First-principles data

gaseous n-Si4H10, name: tetrasilane | ωB97X-D3(BJ) | zero-point energy: 2.308 eV
gaseous TiCl4(NMe3), name: tetrachloro(trimethylamine)titanium | ωB97X-D3(BJ) | zero-point energy: 3.565 eV
gaseous SiFBrI2⁻, doublet, anion of: bromofluorodiiodosilane | ωB97X-D3(BJ) | zero-point energy: 0.142 eV | lowest normal-mode frequency (harmonic): 42 1/cm | highest vibrational frequency in the harmonic approximation: 822 1/cm
gaseous Te(iPr)2, name: diisopropyltellurium | ωB97X-D3(BJ) | zero-point energy: 5.138 eV